First-principles data

r²SCAN+rVV10 predicts that the short-circuited Rh/o-Hf0.5Zr0.5O2/Rh heterostructure (polar Pca2_1 phase, all layers (111)-oriented) (idealized single-domain stack with sharp interfaces, ordered alloy film of 6 cation planes, its in-plane lattice imposed on cubic close-packed Rh, polarization taken as the change from cubic fluorite) (remark: this method missed its lab check; includes any change in the interface's bonding) has a change in electron barrier height on polarisation reversal (pointing away from the electrode minus towards it) of -0.10 eV, a thick-film-scaled ΔΦB for electrons (P away from electrode − P toward electrode) of -0.09 eV and an effective charge-screening length l_eff of -0.013 Å.